{"formula": "Si5C", "case": "(11-20) film, about 7 Å thick ({110} on the underlying cubic axes)", "xc": "rSCAN", "work function [eV]": 5.06}
{"formula": "orthorhombic platinum monosilicide (001)", "case": "6.0 Å film", "xc": "PBE", "density of states within about 0.2 eV of the Fermi level [states/eV per atom]": 0.538}
{"formula": "ordered MgS0.5Se0.5 (11-20)", "sg": "R-3m", "case": "5.6 Å film", "xc": "HSE06@PBE", "electron affinity [eV]": 3.86}
{"formula": "rock-salt yttrium mononitride (110)", "case": "3.5 Å film", "xc": "PBEsol", "remark": "doubtful: it includes the strain energy of another functional's geometry", "surface energy [J/m2]": 1.73}
{"formula": "W2Re", "case": "(001) film, about 13 Å thick ({110} on the underlying cubic axes), with Mo for the outermost W", "xc": "r2SCAN", "density of states at the Fermi level [states/eV per atom]": 0.885}
{"formula": "MgZn4S4Se", "sg": "R3m", "case": "(11-20) surface, 5.8 Å film", "xc": "PBEsol", "ionization energy [eV]": 5.90}
{"formula": "ordered Al0.75In0.25N (010)", "sg": "Cm", "case": "6.4 Å film", "xc": "PBEsol", "surface energy [J/m2]": 1.93}
{"formula": "Al3N2As (11-20)", "sg": "P3m1", "case": "8.2 Å film", "xc": "PBEsol", "ionization energy [eV]": 4.18}
{"formula": "Li2TaNbO6", "sg": "R3", "case": "neutral Nb vacancy, 40-atom cell", "xc": "PBEsol", "net spin moment of the cell [μB]": 5, "largest spin moment on one atom [μB]": 0.818}
{"formula": "ordered Cd0.6Zn0.4O", "sg": "R-3m", "xc": "PBEsol", "density of states within about 0.4 eV of the Fermi level [states/eV per atom]": 0.028}
{"formula": "SnSSe", "sg": "P3m1", "case": "nanosheet, 3 layers", "xc": "revTPSS", "remark": "doubtful", "ionization energy [eV]": 6.01}
{"formula": "HgZnSeTe", "sg": "R3m", "xc": "r2SCAN", "volume [Å³/atom]": 29.0}
{"formula": "YHfC4", "sg": "Pmmm", "xc": "PET-OMat-S (machine-learned potential)", "shear modulus (Hill average) [GPa]": 88.43, "Young's modulus (Hill average) [GPa]": 226.6}
{"formula": "Ga2Ge2O7 (001)", "sg": "C2/c", "case": "9.3 Å film", "xc": "SCAN", "ionization energy [eV]": 7.75}
{"formula": "LiLaSb2", "sg": "P4/nmm", "xc": "PBEsol", "remark": "doubtful", "density of states within about 0.4 eV of the Fermi level [states/eV per atom]": 0.251}
{"formula": "GeSi3", "sg": "P3m1", "case": "As substituting for Si (site 5 of 9), 1 in 27", "xc": "PBEsol", "remark": "doubtful", "net spin moment of the cell [μB]": 0.000, "largest spin moment on one atom [μB]": 0.000}
{"formula": "Fe2Co2Ni3Pt", "sg": "I4mm", "xc": "PBEsol", "volume [Å³/atom]": 11.3}
{"formula": "1T-HfS2", "sg": "P-3m1", "case": "sheet, 1 layer", "xc": "rev-vdW-DF2", "calculated smallest direct gap [eV]": 2.134}
{"formula": "Mn2HgS3 (100)", "sg": "Imm2", "case": "8.1 Å film", "xc": "revPBE", "net moment [μB/atom]": 1.67}
{"formula": "TaAs", "sg": "P-6m2", "case": "neutral B interstitial, 36-atom cell, As-rich", "xc": "SCAN", "remark": "doubtful: it includes the strain energy of another functional's geometry", "defect formation energy [eV]": 2.33}
{"formula": "ZrSiC2 (11-20)", "sg": "R3m", "case": "8.2 Å film", "xc": "LDA", "electron affinity [eV]": 3.26}
{"formula": "Na2CdSnS4", "sg": "I-42m", "xc": "PBE+D3(BJ)", "remark": "doubtful: it includes the strain energy of another functional's geometry", "energy of formation [eV/atom]": -0.88}
{"formula": "ordered In0.5Ga0.5P (100)", "sg": "Pmn21", "case": "6.1 Å film", "xc": "HSE06@PBE", "ionization energy [eV]": 5.95}
{"formula": "ordered Si0.5Ge0.5", "sg": "R-3m", "case": "P substituting for Ge, under -1% of biaxial strain in the (0001) plane ({111} on the underlying cubic axes), 1 in 14", "xc": "PBEsol", "lattice constant a [Å]": 3.893, "lattice constant c [Å]": 19.27, "mean distance from the doped site to its 4 nearest neighbours [Å]": 2.360, "change in volume per atom [%]": -0.196}